formula	case	method	minimum H-Ru distance [Å]	Bader charge of the H solute [e]	GB expansion along the plane normal, referenced to the clean GB [Å]
H at the (10-12)[1-210] symmetric tilt grain boundary in hcp Ru	interstitial, 2.92 solute atoms per nm²	r2SCAN meta-GGA	1.91	-0.23	0.04